First-principles data

DFT (PBEsol) run on Ag5BrI4 [I4/mmm], under biaxial strain of +2% in the (110) plane, other dimensions fixed finished: strain energy = 6.434 meV/atom, mean in-plane stress (negative in compression) = 1.838 GPa
SevenNet-l3i5 (machine-learned potential) run on calcium pyrovanadate [P-1], +2% (001) biaxial strain finished: strain energy = 4.816 meV/atom, mean in-plane stress (negative in compression) = 2.724 GPa
DFT (PBEsol) run on InGaPAs [R3m], -1.5% (0001) biaxial strain finished: strain energy = 4.871 meV/atom, mean in-plane stress (negative in compression) = -2.215 GPa
MACE-MPA-0 (machine-learned potential) run on ZnCdGa4O8 [C2/m], +1.2% shear strain between [001] and [010] finished: strain energy = 0.240 meV/atom, shearing stress = 0.564 GPa
vdW-DF-C09 run on β-GaS [P63/mmc], +2.25% uniaxial strain along [0001], other dimensions held finished: strain energy = 1.129 meV/atom, applied uniaxial stress (σ > 0 for tension) = 0.689 GPa
r²SCAN+rVV10 run on SnI2 [P3m1], +1.12% shear strain between [0001] and [1-100] finished: strain energy = 0.106 meV/atom, shearing stress = 0.075 GPa
DFT (r2SCAN) run on t-hafnium dioxide, -2.4% (001) biaxial strain finished: strain energy = 26.54 meV/atom, mean in-plane stress (negative in compression) = -16.32 GPa
hybrid DFT (HSE06) run on hexagonal close-packed aluminium, +3.6% shear, axes [1-100] and [0001] (remark: doubtful) finished: strain energy = 1.381 meV/atom
DFT (r2SCAN) run on Ga3BP4 [R3m], -2% uniaxial strain along [0001] finished: strain energy = 4.909 meV/atom, applied uniaxial stress (σ > 0 for tension) = -4.344 GPa
DFT (r2SCAN) run on Cd3ZnSe4 [Amm2], +1.2% shear, axes [010] and [100] finished: strain energy = 0.125 meV/atom, shearing stress = 0.123 GPa
PET-MAD-S 1.6+D3(BJ) (machine-learned potential) run on zirconium oxide [P4_2/nmc], under uniaxial strain of +1% in the [100] direction finished: strain energy = 0.957 meV/atom, applied uniaxial stress (σ > 0 for tension) = 2.638 GPa
r²SCAN+SOC run on tetra-auricupride (AuCu), ε = +2% along [100], all other strain components zero (remark: doubtful) finished: strain energy = 3.963 meV/atom
PET-OMat-S (machine-learned potential) run on MgZn2Se3 [I-4m2], -1% (001) biaxial strain finished: strain energy = 1.013 meV/atom, mean in-plane stress (negative in compression) = -0.664 GPa
rVV10 run on CdI2-type silicon(IV) sulfide, under uniaxial strain of -0.5% in the [11-20] direction finished: strain energy = 0.258 meV/atom, applied uniaxial stress (σ > 0 for tension) = -0.893 GPa
DFT (PBEsol) run on MgNaAgSnS4 [I-4], ε = +2.4% along [001], all other strain components zero finished: strain energy = 2.340 meV/atom, applied uniaxial stress (σ > 0 for tension) = 1.272 GPa
WC run on Sr2CAs2ClBr [Cm], under uniaxial strain of -0.5% in the [010] direction finished: strain energy = 0.062 meV/atom, applied uniaxial stress (σ > 0 for tension) = -0.100 GPa